r²SCAN run on tetragonal ZnGa2Al in No. 123 finished: Ga quadrupolar coupling constant C_Q (absolute value) = 6.34 MHz, Ga NQR frequency ν_NQR (highest line) = 3.17 MHz, V_zz(Al) = 0.44 ×10²¹ V/m², η of the EFG at Al = 0.00, Al quadrupolar coupling constant C_Q (absolute value) = 1.57 MHz, Al NQR frequency ν_NQR (highest line) = 0.470 MHz
r²SCAN run on CsNa2BO3 in Pmmn finished: Na quadrupolar coupling constant C_Q (absolute value) = 1.81 MHz, Na NQR frequency ν_NQR (highest line) = 0.985 MHz, V_zz(B) = 2.66 ×10²¹ V/m², η of the EFG at B = 0.08, B quadrupolar coupling constant C_Q (absolute value) = 2.61 MHz, B NQR frequency ν_NQR (highest line) = 1.31 MHz
r²SCAN run on hexagonal Ti3Ta2Ge3 in No. 193 finished: Ta quadrupolar coupling constant C_Q (absolute value) = 1243 MHz, Ta NQR frequency ν_NQR (highest line) = 266 MHz, V_zz(Ge) = 6.33 ×10²¹ V/m², η of the EFG at Ge = 0.82, Ge quadrupolar coupling constant C_Q (absolute value) = 30.0 MHz, Ge NQR frequency ν_NQR (highest line) = 4.71 MHz
r²SCAN run on tetragonal Cs2RbPa2O7 in No. 139 finished: Rb quadrupolar coupling constant C_Q (absolute value) = 0.985 MHz, Rb NQR frequency ν_NQR (highest line) = 0.493 MHz